DFT results

[r2SCAN] Cs2Te3 [Immm]: computed largest energy gap near the Fermi level = 0.882 eV, computed energy gap between occupied and unoccupied states = 0.882 eV